non-crystalline InGaZnO4, O atom (bonded to 2 Ga and 1 Zn; 3.91 Å from the defect) at interstitial H (charge -1; as H on metal; nearest metals In at 1.9 Å, In at 2.0 Å, Zn at 3.3 Å, Zn at 3.3 Å and Ga at 3.3 Å) / HSE06 on r²SCAN geometries (remark: such values missed their lab check; a learned potential made the glass; usually not the lowest form at this charge) / oxygen-17 quadrupolar coupling C_Q: 5.86 MHz